Simulation summary

Au2Ga2Se3S (Cm, No. 8) by rVV10 → mixing energy relative to AuGaSe2 and AuGaS2 in the I-42m structure 0.781 meV/atom